Calculated properties

Compound  Case  Functional  Remark  Final-state (screening) part of the O 1s shift (relative to the substrate's own line) [eV]
hydroxyl-covered wurtzite-type ZnO(0001) bearing 5.6 bridge-bonded OH groups per square nanometer  surface O atom (bonded to Zn, and to Ta of the adsorbate; 0.6 Å above the adsorbate-free surface's top heavy atom) beside the adsorbed product of the step O-H* + Ta(NMe2)5 → O-Ta(NMe2)4* + HNMe2, adsorbed at a surface density of 0.92 × 10¹⁴ per cm²  r2SCAN ΔSCF on r2SCAN+rVV10 geometries  its lab check passed, but had no case like this; the slab has an unscreened polarization field; the product may have lower forms  -0.10